Computed values

At the DFT (r2SCAN) level, tetragonal Ti3RhP2 (P-4m2, No. 115) shows an interband contribution to ε2 at 0.5 eV of 68, an interband contribution to ε2 at 0.75 eV of 46, an interband contribution to ε2 at 1 eV of 43, an interband contribution to ε2 at 1.25 eV of 41, an interband contribution to ε2 at 1.5 eV of 30 and an interband contribution to ε2 at 2 eV of 24.